DFT results

r²SCAN+U shifted to the HSE06 gap predicts that CrKP₂O₇ (space group P2₁/c) has a static index of refraction (electronic only) of 1.64, an optical dielectric constant of 2.70, a n(589 nm) of 1.66, a long-wavelength birefringence of 0.022, a birefringence value (Δn) at λ = 589 nm of 0.025 and an Abbe value of 55.